## vacuum-separated ZrO2 (111) slab containing 6 cation planes and constructed from the non-centrosymmetric orthorhombic structure (space group Pca2_1), c-axis polarization, 1×2 cell (92 Å²) containing 1 O vacancy and 2 Y in place of Zr, the dopants in the outermost cation plane on the P− side, with 2 OH⁻ adsorbed on P+ and 2 H⁺ on P−
one-shot HSE06 on r2SCAN+rVV10 orbitals and geometries results
remark: not checked against measurements; includes a lasting rearrangement of the host
solution energy (taking up bixbyite Y2O3 and giving off monoclinic ZrO2): -0.621 eV per Y

## freestanding anatase-phase (I41/amd) TiO2 nanosheet with (101) faces and 6 cation layers, 2×1 surface cell, unpassivated surfaces, 2 Y_Ti and 1 V_O per 39 Å² supercell, dopants in the central layers of the slab
r2SCAN+rVV10 results
remark: not checked against measurements
solution energy (taking up bixbyite Y2O3 and giving off rutile TiO2): 1.042 eV per Y
magnitude of the change on doping in the vacuum-level step: 0.18 eV